According to rev-vdW-DF2, HCO* dissociation to CO* + H* at the (100) surface of rhodium has a carbon-hydrogen distance in the activated complex (bond being broken) of 1.43 Å, a ν_imag of the transition state (magnitude, slab frozen) of 640 1/cm, a transition-state net Bader charge of the adsorbate of -0.46 e and a zero-point energy correction to the forward activation energy of -0.14 eV.

According to rev-vdW-DF2, the reaction CH3CH2I* → CH3CHI* + H* on Ir(111) precovered with 11.6 F per nm² (1.03 nm² cell) has a carbon-hydrogen distance in the activated complex (bond being broken) of 1.53 Å, a ν_imag of the transition state (magnitude, slab frozen) of 239 1/cm, a transition-state net Bader charge of the adsorbate of 0.79 e and a zero-point energy correction to the forward activation energy of -0.12 eV.

According to rev-vdW-DF2, the CH3OH* → CH2OH* + H* step on an Ru(0001) slab with 1.9 chd per nm² already adsorbed (1.59 nm² cell, chd: 1,3-cyclohexadiene) has a carbon-hydrogen distance in the activated complex (bond being broken) of 1.47 Å, a ν_imag of the transition state (magnitude, slab frozen) of 984 1/cm, a transition-state net Bader charge of the adsorbate of -0.18 e and a zero-point energy correction to the forward activation energy of -0.16 eV.

According to rev-vdW-DF2, the reaction Ru(tmm)(CO)3* → Ru(CH2C(CH)CH2)(CO)3* + H* on Al-terminated RuAl(100) precovered with 3.1 CH3CH(CH2)CH3 per nm² (1.61 nm² cell, tmm: trimethylenemethane) has a carbon-hydrogen distance in the activated complex (bond being broken) of 1.72 Å, a ν_imag of the transition state (magnitude, slab frozen) of 829 1/cm, a transition-state net Bader charge of the adsorbate of -2.55 e and a zero-point energy correction to the forward activation energy of -0.16 eV.

At the rev-vdW-DF2 level, CH3CH2C(ads) → CH3CHC(ads) + H(ads) on Al/Cu-terminated θ-CuAl2(101) shows a carbon-hydrogen distance in the activated complex (bond being broken) of 1.52 Å, a ν_imag of the transition state (magnitude, slab frozen) of 1032 1/cm, a transition-state net Bader charge of the adsorbate of -1.74 e and a zero-point energy correction to the forward activation energy of -0.16 eV.